Simulation summary

- a-InGaZnO<sub>4</sub> model prepared by cooling at 270 K/ps, O atom (bonded to 1 In and 2 Ga at 1.80 to 2.05 Å), defect-free, quenched sample 4: r2SCAN (remark: such values missed their lab check; a learned potential made the glass) quadrupole coupling C_Q of ¹⁷O 4.48 MHz, field-gradient asymmetry η 0.74